Computed values

When the Mn(Mo) defect in molybdenum (Im-3m, no. 229) is calculated with r2SCAN + defect scattering theory (remark: it's magnetic in only some functionals), the residual resistivity per atomic percent in the dilute limit is 3.76 μΩ cm per at.%.
When F migration by the interstitial mechanism in Ag (Fm-3m) (under 1 bar each of HF and H2, as if the solution stayed dilute and no compound formed) is calculated with r2SCAN+rVV10 + harmonic transition-state theory on rescaled r2SCAN geometries and vibrations (remark: not checked against measurements), the log10 permeability in atoms/(m·s) at 100 °C is -7.0, the log10 permeability in atoms/(m·s) at 400 °C is 4.2 and the log10 permeability in atoms/(m·s) at 800 °C is 9.4.
When gaseous SnH2(CO) (name: carbonyldihydridotin) is calculated with PBE0-D3(BJ)//ωB97X-D3(BJ) (remark: not checked against measurements), the IE_v is 8.58 eV, the adiabatic IP is 8.15 eV, the adiabatic electron affinity is 0.91 eV and the vertical detachment energy of the anion is 1.41 eV.
We ran r2SCAN + Boltzmann transport on fcc Ir(111) capped with a thin melt-quenched Si3N4 layer (48 atoms/nm² layer, averaged over 2 samples, 102 Å² surface cell) (remark: this method missed its lab check; a learned potential made the layer) and found that its drift-momentum loss fraction 1 − p on electron scattering (specular = 0) is 0.807 and its thickness-normalised excess resistivity Δρ·d for one surface of a thick film is 4.73 μΩ cm nm.
When slip by 1/6[11-2] on (111) in carborundum (F-43m, no. 216) (glide set, ε⊥ = +3% (tension positive), work against the corresponding fixed normal stress included) is calculated with DFT (r2SCAN), the slip vector magnitude is 1.778 Å.
When a 4-layer stack of H-MoTe2 in AbA BcB AbA BcB stacking (bottom-up stacking notation, uppercase anions, clamped-ion calculation with symmetric dual-gate doping and 300 K carriers) is calculated with DFT (LDA) (remark: not checked against measurements; rough if the carriers fill a light pocket), the Fermi energy minus valence-band-edge energy at a sheet hole density of 3×10¹³ cm⁻² is 20 meV, the Fermi energy minus valence-band-edge energy at a sheet hole density of 1×10¹³ cm⁻² is 44 meV, the Fermi energy minus valence-band-edge energy at a sheet hole density of 0.3×10¹³ cm⁻² is 74 meV, the electron chemical potential referenced to the conduction band minimum (CBM) at n2D = 0.3×10¹³ cm⁻² is -69 meV, the electron chemical potential referenced to the conduction band minimum (CBM) at n2D = 1×10¹³ cm⁻² is -35 meV and the electron chemical potential referenced to the conduction band minimum (CBM) at n2D = 3×10¹³ cm⁻² is -1 meV.
When the Ag(i) defect in elemental silicon (defects of charge +1 at 1 × 10²⁰ cm⁻³, no scattering by free electrons or holes) is calculated with r2SCAN + T-matrix and Boltzmann transport (remark: this method missed its lab check on dopants that give free carriers), the average rate of phonon scattering by defects at 1 THz from bond-stiffness changes alone is 0.039 ns⁻¹, the average rate of phonon scattering by defects at 1.5 THz from bond-stiffness changes alone is 0.22 ns⁻¹, the average rate of phonon scattering by defects at 2 THz from bond-stiffness changes alone is 0.80 ns⁻¹, the average rate of phonon scattering by defects at 3 THz from bond-stiffness changes alone is 10 ns⁻¹, the average rate of phonon scattering by defects at 4 THz from bond-stiffness changes alone is 50 ns⁻¹ and the average rate of phonon scattering by defects at 6 THz from bond-stiffness changes alone is 43 ns⁻¹.
We ran DD-r2SCAN on the Au(Al) defect in alpha-aluminium oxide (most stable configuration of each charge state) (remark: not checked against measurements) and found that its lowest eigenvalue of the elastic dipole tensor in charge state -2, with the Fermi level at the VBM (positive for lattice expansion) is 11.8 eV, its intermediate principal value of the elastic dipole tensor (positive = expansive) for charge state -2, Fermi level at the VBM is 37.5 eV and its P1 in the -2 charge state for EF = Ev (elastic dipole principal values ordered P1 ≥ P2 ≥ P3, positive for dilatation of the crystal) is 37.5 eV.
We ran optB88-vdW//rev-vdW-DF2 on the ligand dissociation Al(N(CH3)2)2Cl(ad) → Al(N(CH3)2)Cl(ad) + N(CH3)2(ad) on Al3Ti(110) (Al-terminated) (remark: the same calculation in rev-vdW-DF2 missed its lab check) and found that its activation barrier relative to the adsorbed reactant is 0.87 eV and its apparent activation barrier, referenced to the gas-phase reactant is -1.98 eV.
We ran r2SCAN+rVV10 on Al(CH3)3 on a clean Ru(0001) slab (coverage 0.99 per nm², reacted: split into AlCH3 (on Ru) and 2 × CH3 (on Ru), 2 Al-C bonds opened) (remark: this method missed its lab check; counts from the monomer, though the vapour can be largely dimers; other products may be lower) and found that its E_ads for reactive adsorption from the gas phase (negative if exothermic) is -3.25 eV.
We ran scalar-relativistic CCSD(T) on an isolated Co⁰–Te⁰ atom pair (zero of energy at infinitely separated atoms, lowest electronic state obtained) (remark: not checked against measurements) and found that its interatomic potential at 1.4 Å is 25.52 eV, its interatomic potential at 1.5 Å is 15.36 eV, its interatomic potential at 1.6 Å is 8.692 eV and its interatomic potential at 1.8 Å is 1.525 eV.
When wurtzite GaN with Mg on 8.33% of the cation sites and O on 8.33% of the anion sites (stress-free, one quasi-random Ga44Mg4N44O4 cell) is calculated with DFT (LDA) (remark: the same calculation in r2SCAN+rVV10 missed its lab check), the εxx^∞ (x ⊥ c) is 5.47 and the high-frequency relative permittivity ε∞ along c is 5.63.
We ran HSE06 + Boltzmann transport with a constant mean free path on HfSn2 (P6222) (r2SCAN structure) (remark: not checked against measurements) and found that its Δρ⊥/ρ0 (orbital, averaged over three axes, Bλ = 100 T·nm) is 1.1 %, its Δρ⊥/ρ0 (orbital, averaged over three axes, Bλ = 1000 T·nm) is 43 %, its longitudinal orbital magnetoresistance Δρ/ρ at Bℓ = 100 T nm, averaged over three axes is 0.72 % and its longitudinal orbital magnetoresistance Δρ/ρ at Bℓ = 1000 T nm, averaged over three axes is 20 %.
When zinc- and zirconium-codoped wurtzite AlN, with 16.7% and 16.7% of cation sites occupied, respectively ((0001) film, equibiaxial strain -3%, one SQS realization, cell contents Al32Zn8Zr8N48) is calculated with r2SCAN+rVV10, the density is 4.397 g cm⁻³, the effective polar phonon frequency perpendicular to c is 597 cm-1 and the effective polar-mode frequency along the c-axis is 507 cm-1.
When the reaction Cu(P(CH3)3)(acac)* → Cu(P(CH3)3)* + acac* on Al-terminated θ-CuAl2(001) (acac: acetylacetonate) is calculated with harmonic transition-state theory on RPBE//rev-vdW-DF2 (remark: a bond is so stretched that an adsorbate may be little more than its pieces; the barrier may be too low, as DFT didn't follow the whole path), the log10 kf(200 °C) in s⁻¹ is 10.8, the log10 kf(300 °C) in s⁻¹ is 11.1 and the log10 kf(400 °C) in s⁻¹ is 11.3.
When the aqueous half-reaction [SnCl(H2O)5]³⁺ + 2 e⁻ ⇌ [SnCl(H2O)3]⁺ + 2 H2O is calculated with r2SCAN-D4/SMD//B3LYP-D4 with 12 explicit outer waters (remark: the method's mean absolute error on like measurements is 0.30 V), the standard electrode potential vs SHE is 0.24 V.